Task: estimate the DFT-LDA result for AlPd2Sr (100) (Pmmn) (8.6 Å film).
Answer: work function 3.8 eV